First-principles data

Calculations on Rh2Al2Bi in P-3m1 with r2SCAN+rVV10 yield a formation energy from the elements of -0.88 eV atom⁻¹.

Calculations on MnSnVO₆ in #102 with r2SCAN+U+rVV10 yield a formation energy from the elements of -2.08 eV atom⁻¹.

Calculations on Mo₂ReO₈ in #12 with r2SCAN+U yield a net magnetization of 0.00 Bohr magnetons per atom.

With r2SCAN+rVV10, we obtain for Pd₂SnRuTe₆ in #14 (NM calculation) a ρ of 8.24 g cm⁻³, an atomization energy per atom of 3.73 eV atom⁻¹ and a DOS at EF of 0.382 per eV per atom.